Computed values

With r2SCAN with half a core hole, we obtain for the O atom (of those within 4 Å) whose 1s level changes most at an O vacancy (charge 0) in a-InGaZnO (In:Ga:Zn = 5:1:3) (remark: such values missed their lab check; a learned potential made the glass; some sites may ionize in a larger cell; some sites aren't minima in HSE06) a shift of the centroid of the O K-edge absorption (relative to the same atom without the defect, mean over 21 sites) of -0.10 eV, a shift of the centroid of the O K-edge absorption (relative to the same atom without the defect, lowest of 21 sites) of -0.54 eV, a shift of the centroid of the O K-edge absorption (relative to the same atom without the defect, highest of 21 sites) of 0.27 eV, a scatter (1σ) of the shift of the centroid of the O K-edge absorption (over 21 sites) of 0.21 eV, a shift of the centroid of the O K-edge absorption (relative to the same atom without the defect, mean over the 6 sites where it's bonded to 2 In and 1 Ga) of -0.05 eV and a shift of the centroid of the O K-edge absorption (relative to the same atom without the defect, mean over the 5 sites where it's bonded to 3 In and 1 Zn) of -0.18 eV. Calculations on the O atom (of those within 4 Å) whose 1s level changes most at an O vacancy (charge 0) in a-Ga2O3 with r2SCAN with a full core hole (remark: such values missed their lab check; a learned potential made the glass; some sites include a lasting rearrangement of the glass) yield a shift of the centroid of the O K-edge absorption (relative to the same atom without the defect, mean over 33 sites) of -0.10 eV, a shift of the centroid of the O K-edge absorption (relative to the same atom without the defect, lowest of 33 sites) of -0.59 eV, a shift of the centroid of the O K-edge absorption (relative to the same atom without the defect, highest of 33 sites) of 0.31 eV, a scatter (1σ) of the shift of the centroid of the O K-edge absorption (over 33 sites) of 0.20 eV and a shift of the centroid of the O K-edge absorption (relative to the same atom without the defect, mean over the 28 sites where it's bonded to 3 Ga) of -0.09 eV.